DFT results

Crystal & Case & Functional & Remark & Energy difference from the wurtzite phase, E − E_wurtzite [meV per formula unit] \\
\hline
cubic zinc blende Zn0.67Mg0.33O with Se replacing 8.33% of the anions & 0 GPa, Zn32Mg16O44Se4 quasirandom supercell, single configuration & HSE06 on r²SCAN+rVV10 geometries & not checked against measurements & 30.4 \\
NaCl-type ZnO with 4.17% Li and 4.17% Al substitution on the cation sublattice & 0 GPa, Zn44Li2Al2O48 quasirandom supercell, single configuration & PBEsol & the same calculation in r2SCAN+rVV10 missed its lab check & 193.7 \\